DFT results

compound & space group & case & functional & remark & result \\
\hline
Ru$_{2}$Ga$_{2}$Ge & I4mm & - & r²SCAN & - & volume per atom 13.9 Å3/atom \\
RbTaO3 & R3m & - & HSE06 & - & calculated E$_{g}$ (direct) 4.51 eV; calculated band gap with SOC 3.78 eV \\
Cu$_{6}$IrO$_{8}$ & P$\bar{1}$ & - & r²SCAN & - & formation energy from the elements -0.70 eV/atom \\
Ti$_{2}$PbB$_{2}$ & P$\bar{6}$m2 & - & PBEsol & - & crystallographic density D$_{x}$ 8.27 g/cc; E$_{compound}$ − E$_{competing}$ phases 7 meV per atom; density of states at the Fermi energy 0.42 per eV per atom \\
YB2C & Pbam & (021) surface & r²SCAN & - & surface energy σ 1.68 J/m2 \\
AuScS$_{2}$ & R$\bar{3}$m & P replacing S & the study of a defect (r²SCAN, along one configuration coordinate) & - & RT width of the acceptor PL band 0.34 eV; defect electron-phonon coupling strength (Huang-Rhys S) 9.1 \\
LiCd$_{3}$InS$_{5}$ & Pm & (001) slab, against: CdS & HSE06, as a correction to r²SCAN+rVV10 & - & ionization potential from the HSE06 hybrid functional 7.16 eV; E$_{vac}$ − E$_{C}$ (HSE06) 5.06 eV \\
low-temperature orthorhombic La$_{2}$NiO$_{4}$ & - & - & r²SCAN+U, with faces that a learned potential relaxed and DFT didn't & - & E$_{form}$ of a 5 nm particle from MLFF-relaxed slabs not re-relaxed in DFT -2.896 eV/atom \\
Sr16UTa6TcO24N8 & P2 & - & r²SCAN & - & net spin moment 0.00 μ_B/atom \\
bismuth scandate & R3c & - & r²SCAN & with spin-orbit coupling & E$_{compound}$ − E$_{competing}$ phases 33 meV per atom \\
dysprosium oxyfluoride & F$\bar{4}$3m & (110) slab & r²SCAN & - & surface energy σ 1.04 J/m2 \\
Ga$_{2}$GeSe & I$\bar{4}$2d & Sn replacing Ga & a hydrogen-like model (on r²SCAN's band mass) & a hydrogen-like estimate & HSE06 depth of the defect's deepest level from the nearer band edge 0.00 eV; tin donor binding energy below the conduction band edge with the HSE06 hybrid functional 0.00 eV \\